Simulation summary

We ran r2SCAN on CaNiGa4 (Pmma) and found that its density of states within about 0.4 eV of the Fermi level is 0.287 states/eV per atom.

When RuPbO3 (P6_3mc, hexagonal) is calculated with SG4, the density of states within about 0.4 eV of the Fermi level is 0.574 states/eV per atom.

When Pb substituting for Si (4-fold site) in La2Au4GaSi3 (P-4m2) (1 in 12) is calculated with r2SCAN, the density of states within about 0.4 eV of the Fermi level is 0.343 states/eV per atom.

When a neutral Rh-on-Y antisite (Rh_Y) in Ga6RhY2 (P-3, trigonal) (27 atoms/cell) is calculated with optB88-vdW, the density of states within about 0.4 eV of the Fermi level is 0.479 states/eV per atom.

We ran r2SCAN on HfTa3C2 (P63/mmc) and found that its density of states within about 0.4 eV of the Fermi level is 0.552 states/eV per atom.

When a neutral Sn interstitial in Sr2Pd3InSn4 (P-4m2) (30-atom cell) is calculated with r2SCAN, the density of states within about 0.4 eV of the Fermi level is 0.343 states/eV per atom.

We ran PBEsol+SOC on Zr substituting for Ti (site 2 of 2) in Ti8GaC4 (I4/m) (12.5% Zr) and found that its density of states within about 0.4 eV of the Fermi level is 0.613 states/eV per atom.

We ran GAM on Pd10Mn (C2/m, monoclinic) and found that its density of states within about 0.4 eV of the Fermi level is 1.257 states/eV per atom, its spin polarisation near the Fermi level is -16.04 % and its largest spin moment on one atom is 4.093 μB.

When Ta at the Nb position (Ta_Nb) in AlFeMnNb (F-43m, cubic) (substituted fraction x = 1/8) is calculated with r2SCAN+rVV10, the density of states within about 0.4 eV of the Fermi level is 0.551 states/eV per atom, the spin polarisation near the Fermi level is -17.75 %, the net spin moment of the cell is 39.59 μB and the largest spin moment on one atom is 3.470 μB.

We ran HSE06 on AlCuZr (P31m, trigonal) and found that its density of states within about 0.4 eV of the Fermi level is 0.317 states/eV per atom.

We ran vdW-DF-cx on Sb at the Se position (Sb_Se) (next to 4 Ag and 2 Bi) in BiAg3Se4 (C2/m, monoclinic) (substituted fraction x = 1/16) and found that its density of states within about 0.4 eV of the Fermi level is 0.390 states/eV per atom.

We ran r2SCAN+SOC on a neutral Ru-on-Ga antisite (Ru_Ga) (11-fold site) in Ga5RuHf (P4/mmm, tetragonal) (28 atoms/cell) and found that its density of states within about 0.4 eV of the Fermi level is 0.384 states/eV per atom.

When La3GaO (C2/m) is calculated with PBEsol, the density of states within about 0.4 eV of the Fermi level is 0.912 states/eV per atom.

When a neutral Ni-site vacancy (V_Ni) in Au7Ni (Fm-3m, cubic) (32 atoms/cell) is calculated with rMS-RPBEl (remark: doubtful: the average over energy may be far from the value at the Fermi level itself, and can even change the other way), the density of states within about 0.4 eV of the Fermi level is 0.522 states/eV per atom.

When Hf substituting for La in LaRh2P2 (Cmme) (1 in 6) is calculated with PBEsol, the density of states within about 0.4 eV of the Fermi level is 0.490 states/eV per atom.

When Cu3Ti (Fm-3m, cubic) is calculated with r2SCAN, the density of states within about 0.4 eV of the Fermi level is 0.665 states/eV per atom.

We ran r2SCAN+SOC on Zn at the Ag position (Zn_Ag) (8-fold site) in CuAg3La4 (P4/mmm, tetragonal) (substituted fraction x = 1/12) and found that its density of states within about 0.4 eV of the Fermi level is 0.956 states/eV per atom.

When a neutral Sc-on-Mg antisite (Sc_Mg) in Zn9ScMg2 (C2/m, monoclinic) (36 atoms/cell) is calculated with r2SCAN+D3(BJ), the density of states within about 0.4 eV of the Fermi level is 0.312 states/eV per atom.

When Cd at the Al position (Cd_Al) in AlY4S3 (Cmmm, orthorhombic) (substituted fraction x = 1/4) is calculated with LDA, the density of states within about 0.4 eV of the Fermi level is 0.401 states/eV per atom.

We ran PBEsol on Ti5Se2S2 (C2/m, monoclinic) and found that its density of states within about 0.4 eV of the Fermi level is 0.716 states/eV per atom and its energy of mixing from Ti5Se4 and Ti5S4 in the I4/m structure is -4.814 meV/atom.

When Ge at the Si position (Ge_Si) in Mg2Si (Pnma, orthorhombic) (substituted fraction x = 1/16) is calculated with r2SCAN+SOC, the density of states within about 0.4 eV of the Fermi level is 0.168 states/eV per atom.

When Rh5PdMo3Zr9 (P-31m, trigonal) (middle impurity pair) is calculated with r2SCAN, the density of states within about 0.4 eV of the Fermi level is 0.567 states/eV per atom and the interaction energy of the pair (negative for attraction) is -0.122 eV.

When a neutral Ni-on-Ru antisite (Ni_Ru) in Ni2RuW (P4/mmm, tetragonal) (32 atoms/cell) is calculated with HSE06, the density of states within about 0.4 eV of the Fermi level is 0.588 states/eV per atom.

When ScRu2CoGa4 (R-3m) is calculated with HSE06, the density of states within about 0.4 eV of the Fermi level is 0.256 states/eV per atom.

When Sn4Cu5Au (P1, triclinic) is calculated with PBEsol, the density of states within about 0.4 eV of the Fermi level is 0.318 states/eV per atom.

When Zn12Ag3Ti (P4/mmm, tetragonal) is calculated with WC, the density of states within about 0.4 eV of the Fermi level is 0.335 states/eV per atom.

When Pd substituting for Au in AuCu2Zn (I4/mmm) (1 in 8) is calculated with r2SCAN+D3(BJ)-ATM, the density of states within about 0.4 eV of the Fermi level is 0.280 states/eV per atom.

We ran WC on Cm3CdO4 (Pm-3m, cubic) (remark: not the ground state; doubtful) and found that its density of states within about 0.4 eV of the Fermi level is 0.802 states/eV per atom and its spin polarisation near the Fermi level is -67.19 %.

When CoPdO2 delafossite is calculated with PBEsol, the density of states within about 0.4 eV of the Fermi level is 0.330 states/eV per atom.

We ran r2SCAN on Sc4Mg3Se8 (C2/m, monoclinic) and found that its density of states within about 0.4 eV of the Fermi level is 0.321 states/eV per atom.

When TiTaIr2 (P4/mmm) is calculated with HSE06, the density of states within about 0.4 eV of the Fermi level is 0.249 states/eV per atom.

We ran MS-PBEl on Fe2MoV5 (I4/mmm, tetragonal) and found that its density of states within about 0.4 eV of the Fermi level is 0.634 states/eV per atom.